Formula	Symmetry	Case	experiment	Theory	Electron affinity χ [eV]
Co2SbAsSe2	P2_1	(001) surface, 17.4-Å-thick slab	-	PBEsol	4.57
hexagonal yttrium sesquioxide	P-3m1	(11-20) surface, 3.7-Å-thick slab	Y2O3 (Ia-3): electron affinity = 1.84 eV	PBE	1.83